{"compound": "SnHfSe₄", "space_group": "P4̄m2", "system": "at 2 gigapascals", "method": "DFT (PBE)", "D(E) averaged from about 0.2 eV below to about 0.2 eV above EF [states/eV per atom]": 0.202}